Calculated properties

compound & symmetry & system & functional & remark & formation energy [eV/atom] \\
\hline
intermetallic AgCu$_{7}$ & P2/m, #10 & - & BEEF-vdW & doubtful: it includes the strain energy of another functional's geometry & 0.09 \\
Hg2Ge2PAs3 & P1 & - & GGA-PBEsol & - & 0.03 \\
intermetallic Ti$_{6}$TaAl$_{5}$ & Cmmm, #65 & - & HSE & - & -0.36 \\
AlCo$_{2}$Cu$_{2}$PbTi$_{2}$ & P$\bar{4}$m2, #115 & - & r²SCAN & - & -0.16 \\
intermetallic NbAu$_{2}$Co & P4/mmm, #123 & - & GGA-PBEsol & - & 0.18 \\
intermetallic LuNi$_{4}$Ga$_{2}$Al & R$\bar{3}$m, #166 & - & HSE & - & -0.54 \\
intermetallic RuNiAl$_{2}$ & P4/mmm, #123 & - & HSE & - & -0.85 \\
intermetallic CaLaAg$_{2}$Pb$_{2}$ & P$\bar{3}$m1, #164 & - & GGA-PBEsol & - & -0.46 \\
Ge$_{2}$NaS$_{4}$Y & P2/m, #10 & - & PET-MAD-S 1.6 (machine-learned potential) & - & -1.12 \\
AsCl$_{2}$FO & P2$_{1}$/c, #14 & - & rev-vdW-DF2 & - & -1.06 \\
platinum copper germanide (PtCu$_{6}$Ge) & P$\bar{6}$m2, #187 & - & HSE & doubtful: it includes the strain energy of another functional's geometry & -0.10 \\
AgAlSTe & P1, #1 & 58% unlike-species pairs, P1 ordering & PBEsol+D3(BJ) & doubtful: it includes the strain energy of another functional's geometry & -0.44 \\
Bi5SeS4 & Immm & - & PET-OMAD-S (machine-learned potential) & - & -0.19 \\
BST50 (BaSrTi$_{2}$O$_{6}$) & Fm$\bar{3}$m, #225 & - & SevenNet-l3i5 (machine-learned potential) & - & -3.11 \\
ZrWNbC3 & P3m1 & - & MACE-MPA-0 (machine-learned potential) & - & -0.46 \\
cobalt platinum nickel silicide (Co$_{2}$Pt$_{5}$Ni$_{3}$Si$_{5}$) & R3m, #160 & - & PET-OMat-S (machine-learned potential) & - & -0.20 \\
AgPSeTe & R3m, #160 & - & SCAN+rVV10 & - & 0.16 \\
VWSiC3 & P3m1 & - & HSE & doubtful: it includes the strain energy of another functional's geometry & 0.21 \\
Ru2VO6 & P42/mnm & - & LDA & doubtful: it includes the strain energy of another functional's geometry & -1.87 \\
C3H5NO2 & P-1 & - & LDA & doubtful: it includes the strain energy of another functional's geometry & -0.62 \\
copper hafnium nitride (CuHfN$_{2}$) & I4$_{1}$/amd, #141 & - & AM05 & doubtful: it includes the strain energy of another functional's geometry & -0.73 \\
AlIn2N2P & Imm2 & - & HSE & doubtful: it includes the strain energy of another functional's geometry & -0.34 \\
C$_{7}$H$_{8}$O$_{2}$Se & P$\bar{1}$, #2 & - & OFR2 & doubtful: it includes the strain energy of another functional's geometry & -0.17 \\
AsSSc$_{4}$SeTe & P2/m, #10 & - & LDA & doubtful: it includes the strain energy of another functional's geometry & -1.70 \\
yttrium lutetium silicide (YLuSi$_{2}$) & Amm2, #38 & - & HSE & - & -0.89 \\
Ti6Bi2P & P-62m & - & r²SCAN & - & -0.56 \\
Hf$_{2}$S$_{7}$Se$_{3}$Zr$_{3}$ & P3m1, #156 & - & r²SCAN+D3(BJ) & - & -1.78 \\
SiPtGe & Pnma & - & GGA-PBEsol & - & -0.31 \\
nickel silicide (Ni$_{7}$Si) & Fm$\bar{3}$m, #225 & - & SOGGA & - & -0.27 \\
intermetallic BaCa$_{2}$Ag$_{2}$Ga$_{2}$ & R$\bar{3}$m, #166 & - & SCAN+rVV10 & doubtful: it includes the strain energy of another functional's geometry & -0.39 \\
BaCuPSe$_{4}$ & I$\bar{4}$, #82 & - & SevenNet-l3i5 (machine-learned potential) & - & -0.70 \\
titanium vanadium ruthenium nitride (Ti$_{2}$VRuN$_{4}$) & P$\bar{6}$m2, #187 & - & r²SCAN+D3(BJ)-ATM & - & -1.01 \\